First-principles data

fifth intermediate in the aqueous cleavage of the Si-N bond of Si(NH2)2F-NHSiH3 (a cluster model of silicon nitride) by HF2⁻, 1 further explicit water, etchant at 1 mol/L, associative path; at this point: adduct; B3LYP-D4/C-PCM; Si-N distance (bond to the leaving group): 2.107 Å